Simulation summary

Calculations on orthorhombic Ba2MgAsP (space group #36) with DFT (r2SCAN) yield a density of 4.25 g/cc, an energy relative to competing phases of 8 meV/atom and an atomisation energy per atom of 3.64 eV per atom.
Calculations on a (112) slab of tetragonal Mn3Si4 (space group #139) with DFT (r2SCAN) yield an E_surf of 1.54 J m⁻².
With DFT (r2SCAN), we obtain for a (312) slab of tetragonal SrCu9Si2 (space group #141) an E_surf of 1.40 J m⁻².
With r²SCAN+rVV10, we obtain for monoclinic GeTeS (space group #14) a mh* along the lightest direction of 0.69 m₀, a mh* along the heaviest direction of 6.57 m₀, a splitting between the spin-up and spin-down valence band maxima of 0.00 eV and a VB1–VB2 splitting at the VBM of 0.27 eV.
With r²SCAN+rVV10, we obtain for tetragonal ordered W0.625Mo0.375 (space group #123) a modulus of rigidity (G) of 151 GPa and an elastic modulus of 390 GPa.
With DFT (r2SCAN), we obtain for a (112) slab of tetragonal MgCdZn2O4 (space group #121) an E_surf of 1.46 J m⁻².
Calculations on tetragonal ZnIn2SiAs4 (space group #121) with r²SCAN+rVV10 yield a bulk modulus of 68 GPa.
With r²SCAN+rVV10, we obtain for orthorhombic LaBi2 (space group #63) an E_f of -0.88 eV per atom.
With r²SCAN+rVV10, we obtain for triclinic Cs8AgCu16V7Se32 (space group #1) a modulus of rigidity (G) of 10 GPa and an elastic modulus of 27 GPa.
Calculations on tetragonal Cu2CdO4 (space group #88) with r²SCAN+U yield a magnetic moment of 0.00 μ_B/atom.
Calculations on weberite-type Dy3TaO7 (space group #20) with DFT (r2SCAN) yield an elongation of the Wulff shape of 1.24, a flatness of the Wulff construction of 1.11, a percentage of total facet area from the dominant form in the equilibrium morphology of 58 %, an area-averaged γ of the equilibrium crystal shape (ECS) of 1.08 J m⁻², an energy of formation of a 5 nm nanocrystal of -3.615 eV per atom and a sphericity Ψ of the equilibrium particle shape of 0.852.
Calculations on a (10-14) slab of LiNbO3-type ZnSnO3 (space group #161) with DFT (r2SCAN) (remark: may be polar) yield an E_surf of 1.60 J m⁻².
Calculations on an interstitial Ag atom (Ag_i) in monoclinic Cu2In2TeS3 (space group #5) with the study of a defect (r²SCAN, against HSE06's band edges) yield a defect formation energy (DFE) with EF at the center of the band gap, under defect-favoring growth conditions of 1.38 eV and an interstitial formation energy at mid-gap (elemental reference) of 1.35 eV.
Calculations on the (210) surface of TaMo (space group Pm-3m) with r²SCAN+rVV10 yield a WF of 4.16 eV.
With r²SCAN+rVV10, we obtain for a (100) slab of monoclinic Bi7RhBr8 (space group #14) an E_surf of 0.22 J m⁻².
In the lab, ScN (cubic, Fm-3m) shows a density of 4.21 g/cm³ (theoretical (fully dense) density). In the lab, ScN (rock-salt, Fm-3m) shows a cohesive energy of 6.7 eV per atom. Calculations on rock salt ScN (space group #225) (no spin) with DFT (r2SCAN) yield a density of 4.30 g/cc and an atomisation energy per atom of 6.59 eV per atom.